Computed values

HfO2(-111) (monoclinic, hydroxylated, 2.3 terminal OH + 2.3 bridging OH + 2.3 H2O per nm²), surface Hf atom (bonded to 7 O, and to O of the adsorbate; 2.3 Å below the adsorbate-free surface's top heavy atom) beside adsorbed atomic O, adsorbate coverage of 0.76 per nm² / HSE06 ΔSCF on r2SCAN+rVV10 geometries (remark: its lab check passed, but had no case like this; its calibration, in a metal, may not carry over; less sure for a transition metal in a compound) / Hf 4f7/2 binding energy (referenced to the vacuum level of the adsorbate-free surface, calibrated to one measured line): 21.14 eV